Simulation summary

According to Boltzmann equation in PET-MAD, on a structure that the potential relaxed and DFT didn't, HfB4O8 [P-31m] (temperature: 300) has an off-diagonal fraction κOD/κL at 300 K (phonon Boltzmann transport, MLFF) of 4.06 %, a MLIP-BTE ratio of four-phonon to total scattering for heat-conducting modes at T = 300 K of 3.6 %, a thermal-conductivity-weighted median phonon mean free path at 300 K from the BTE with a machine-learning interatomic potential of 15.7 nm, a κph(300 K) along a from Boltzmann transport with a machine-learned force field of 14.04 W/mK, a lattice thermal conductivity κb at 300 K from BTE calculations with an ML potential of 14.04 W/mK and a lattice thermal conductivity along the c axis at 300 K (BTE, MLIP) of 14.74 W/mK.